Computed values

Calculations on MoCl5 adsorbed on a full inhibitor layer of trimethoxy(propyl)silane (bound by Si(nPr)(OMe)3 + H* → SiC5H13O2* + CH4O; 2.8 per nm²), less one molecule per cell, on a-SiO2 (4.1 OH/nm²) (1.45 nm² cell) with transition-state theory on optB88-vdW//r²SCAN+rVV10 (remark: not checked against measurements; one patch of a glass that a learned potential made; the slab has a lower form; with estimated vibrations) yield a Arrhenius activation energy of molecular desorption (400 °C) of 1.29 eV, a log10 of the rate constant of molecular desorption in s⁻¹ (250 °C) of 5.5, a log10 of the rate constant of molecular desorption in s⁻¹ (400 °C) of 8.3 and a log10 of the rate constant of molecular desorption in s⁻¹ (550 °C) of 10.1.
With rev-vdW-DF2, we obtain for bond cleavage in adsorbed SiH3 yielding SiH2* + H* on the Mo/Si termination of tetragonal MoSi2(110) (remark: this method missed its lab check) an activation barrier from the adsorbed reactant of 0.22 eV.
With r²SCAN+rVV10//rev-vdW-DF2, we obtain for *SiF3N(CH3)2 → *N(CH3)2 + *SiF3 on the Si-terminated (10-12) facet of TaSi2 (remark: not checked against measurements) a reaction energy (each species adsorbed separately) of -0.70 eV.
With scalar-relativistic r²SCAN, we obtain for a pair of neutral V and Rh atoms in vacuum (lowest electronic state found, the interaction energy over the bare nuclei's repulsion) (remark: not checked against measurements) a screening function (0.6 Å apart) of 0.0391, a screening function (0.7 Å apart) of 0.0251 and a screening function (0.8 Å apart) of 0.0161.
With r²SCAN-D4//ωB97X-D3(BJ), we obtain for the gas-phase dissociative ionization e⁻ + CH3CHF → CH3CF + H⁺ + 2 e⁻ (parent molecule: 1-fluoroethyl radical) (remark: not checked against measurements) a thermochemical threshold energy at 0 K of 17.61 eV.
With rev-vdW-DF2 on r²SCAN+rVV10 geometries, we obtain for the reaction Al-O + NH3 → Al-NH2 + H-O of one molecule with one Al-O bond in Zr2Al2O7 (amorphous) (at one 1.85 Å bond picked for a low transition state, with the attacked Al bonded to 5 O, and the leaving O to 1 Al and 3 Zr at angles of 91°, 101° and 110° to the bond) (remark: the same calculation in r2SCAN+rVV10 missed its lab check on reaction energies; a learned potential made the glass; other bonds change too; the search is unsure in glasses with a metal; the attacked bond doesn't fully break) a reaction energy (from the free gas and the empty glass, negative if favourable) of 0.91 eV.
With r²SCAN-D4//ωB97X-D3(BJ), we obtain for the gas-phase dissociation ZnMe(nPr) → Zn(nPr) + CH3 (remark: not checked against measurements) a bond dissociation energy at 0 K of 2.86 eV.
Calculations on the CH2C(O)CHCCHC* fragmentation step giving CCHCCHCO* + CH2* on an Rh(111) slab with r²SCAN+rVV10//rev-vdW-DF2 (remark: the same calculation in rev-vdW-DF2 missed its lab check; the slab's lower magnetic state isn't used) yield an activation barrier from the adsorbed reactant of 1.23 eV.